Calculated properties

HSE06 ΔSCF on r2SCAN+rVV10 geometries gives a surface Y atom (bonded to 5 O, and to O of the adsorbate; 1.3 Å below the adsorbate-free surface's top heavy atom) beside the adsorbed product of the step OH* + CF3COOH → O2CCF3* + H2O on hydroxylated bixbyite Y2O3(111), with 3.1 bridging OH per nm² (coverage 0.52 per nm²) (remark: its lab check passed, but had no case like this; its calibration, in a metal, may not carry over; the product may have lower forms; less sure for a transition metal in a compound) an Y 3d5/2 binding energy (referenced to the vacuum level of the adsorbate-free surface, calibrated to one measured line) of 160.23 eV.